DFT results

* InBiS₂ [R3̄m]: PBEsol ΔE_f -0.38 eV atom⁻¹
* YTiWIr₂ [I4̄m2]: r2SCAN ΔE_f -0.66 eV atom⁻¹
* MgHg₂Se₂Te [Cmc2₁]: PET-OMat-S (machine-learned potential) (remark: without LO-TO splitting) top zone-centre optical mode 267 cm-1
* La₄Zr [R3̄m], at 2 GPa: HISS theoretical E_g 0.00 eV
* MgPbSn₄Se₆ [P2/m]: LDA average volume per atom 25.2 A^3/atom
* Sn₅SiO₁₂ [Cm]: GW (G0W0@r2SCAN) theoretical E_g 3.70 eV
* YLuHgO₂ [I4mm]: rev-vdW-DF2 DOS within ~0.2 eV of E_F 0.221 states/eV per atom
* Cs₂AuI [Fm3̄m]: HSE06 cell parameter a 9.051 Å, calculated density 5.282 g/cm^3, ⟨d_NN⟩ 3.919 Å
* BiYF₆ [Fm3̄m]: r2SCAN m_e* 0.98 m0
* LuTeCl [P4/nmm], with the lattice vectors of CeTeCl: PBEsol theoretical minimum direct energy gap 0.815 eV
* MoVC [I4̄2d], with the lattice vectors of TiVC: PBEsol theoretical E_g 0.00 eV; vs experiment: unstrained MoVC (hexagonal): band gap = 0 eV (a metal, no gap)
* HfTi₂C₃ [P3m1]: HSE06 theoretical minimum direct energy gap 1.034 eV